Within HSE06//r2SCAN+rVV10, the removal of one surface atom as CH4(g) on initially bare 4H-SiC(11$\bar{2}$0) after adsorption of 18.6 H per nm² (1.07 nm² surface cell) (remark: not checked against measurements; a rebuilt layer, which a real surface needn't reach; an upper bound) is found to have an E$_{rem}$, lowest value among the sites found, any ligands sourced from the surface of 3.32 eV. Within RPBE//r2SCAN+rVV10, the removal of one surface atom as SrCl2(g) on initially clean SrO-ended tetragonal SrTiO$_3$(001) slab in which 2.5 O nm⁻² have each been replaced by 2 Cl (1.21 nm² surface cell) (remark: not checked against measurements; a rebuilt layer, which a real surface needn't reach; an upper bound) is found to have an E$_{rem}$, lowest value among the sites found, any ligands sourced from the surface of 2.55 eV. The removal of one surface atom as MgCl2(g) on hydroxylated MgO (111) facet (initially 13.1 bridging OH/nm²) at a surface uptake of 6.6 HCl/nm² (0.92 nm² surface cell) was studied in r2SCAN+rVV10 (remark: not checked against measurements; a rebuilt layer, which a real surface needn't reach; an upper bound), where its E$_{rem}$, lowest value among the sites found, any ligands sourced from the surface equals 3.07 eV. Within r2SCAN+rVV10, the removal of one surface atom as SiS(g) on originally adsorbate-free Si(100) with buckled dimer rows in p(2×2) order, with 13.5 S nm⁻² added by adsorption (1.18 nm² surface cell) (remark: not checked against measurements; a rebuilt layer, which a real surface needn't reach; an upper bound) is found to have an E$_{rem}$, lowest value among the sites found, any ligands sourced from the surface of 5.04 eV. The removal of one surface atom as SiF4(g) on α-quartz SiO$_2$(0001) with 9.7 F per nm², after adsorption of 4.2 HF per nm² (1.44 nm² surface cell) was studied in HSE06//r2SCAN+rVV10 (remark: not checked against measurements; a rebuilt layer, which a real surface needn't reach; an upper bound), where its E$_{rem}$, lowest value among the sites found, any ligands sourced from the surface equals 0.37 eV. The removal of one surface atom as GeO(g) on Ge(110) with 1 ML on-top H (one per top Ge) and 0.7 O/nm² adsorbed (1.36 nm² surface cell) was studied in rev-vdW-DF2//r2SCAN+rVV10 (remark: not checked against measurements; an upper bound), where its E$_{rem}$, lowest value among the sites found, any ligands sourced from the surface equals 2.85 eV. The removal of one surface atom as AuF3(g) on F-adsorbed Au(111) (θ = 10.3 F/nm², initially adsorbate-free surface) (0.87 nm² surface cell) was studied in RPBE//r2SCAN+rVV10 (remark: not checked against measurements; a rebuilt layer, which a real surface needn't reach; an upper bound), where its E$_{rem}$, lowest value among the sites found, any ligands sourced from the surface equals 1.37 eV.